With r²SCAN, we obtain for Pt3Si in Pnma a mean net atomic charge of Pt from Bader analysis of -0.57 e and a mean net atomic charge of Si from Bader analysis of 1.70 e.
Calculations on orthorhombic Ca2PaPuO8 in Cmmm with r²SCAN yield a mean net atomic charge of Ca from Bader analysis of 1.63 e, a mean net atomic charge of Pa from Bader analysis of 2.94 e, a mean net atomic charge of Pu from Bader analysis of 2.77 e and a mean net atomic charge of O from Bader analysis of -1.12 e.
With r²SCAN, we obtain for Y3Ga2 in P4/mbm a mean net atomic charge of Y from Bader analysis of 1.27 e and a mean net atomic charge of Ga from Bader analysis of -1.90 e.
Calculations on Mn2CrS6 in C2/m with r²SCAN+rVV10 yield a mean net atomic charge of Mn from Bader analysis of 1.33 e, a mean net atomic charge of Cr from Bader analysis of 1.39 e and a mean net atomic charge of S from Bader analysis of -0.67 e.
Calculations on cubic ZrCu4Ga in F-43m with r²SCAN yield a mean net atomic charge of Zr from Bader analysis of 1.54 e, a mean net atomic charge of Cu from Bader analysis of -0.36 e and a mean net atomic charge of Ga from Bader analysis of -0.11 e.
With r²SCAN+U, we obtain for triclinic Co2GeF8 in P-1 a mean net atomic charge of Co from Bader analysis of 1.58 e, a mean net atomic charge of Ge from Bader analysis of 2.83 e and a mean net atomic charge of F from Bader analysis of -0.75 e.
Calculations on Ba2MnNbO6 in I4/mmm with r²SCAN+U yield a mean net atomic charge of Ba from Bader analysis of 1.59 e, a mean net atomic charge of Mn from Bader analysis of 1.84 e, a mean net atomic charge of Nb from Bader analysis of 2.81 e and a mean net atomic charge of O from Bader analysis of -1.30 e.
Calculations on orthorhombic AgCuNi2F8 in Cmmm with r²SCAN+U yield a mean net atomic charge of Ag from Bader analysis of 1.27 e, a mean net atomic charge of Cu from Bader analysis of 1.48 e, a mean net atomic charge of Ni from Bader analysis of 1.52 e and a mean net atomic charge of F from Bader analysis of -0.72 e.
With r²SCAN, we obtain for tetragonal V2CrFe in P4/mmm a mean net atomic charge of V from Bader analysis of 0.64 e, a mean net atomic charge of Cr from Bader analysis of -0.31 e and a mean net atomic charge of Fe from Bader analysis of -0.98 e.
With r²SCAN+rVV10, we obtain for Cu2HgSnTe2Se2 in C2 a mean net atomic charge of Cu from Bader analysis of 0.32 e, a mean net atomic charge of Hg from Bader analysis of 0.26 e, a mean net atomic charge of Sn from Bader analysis of 0.97 e, a mean net atomic charge of Te from Bader analysis of -0.32 e and a mean net atomic charge of Se from Bader analysis of -0.62 e.
With r²SCAN, we obtain for TaCoIrPt in Pmmm a mean net atomic charge of Ta from Bader analysis of 1.67 e, a mean net atomic charge of Co from Bader analysis of 0.18 e, a mean net atomic charge of Ir from Bader analysis of -0.88 e and a mean net atomic charge of Pt from Bader analysis of -0.97 e.
With r²SCAN+rVV10, we obtain for orthorhombic Fr2PtSb2 in Cmcm a mean net atomic charge of Fr from Bader analysis of 0.72 e, a mean net atomic charge of Pt from Bader analysis of -0.86 e and a mean net atomic charge of Sb from Bader analysis of -0.29 e.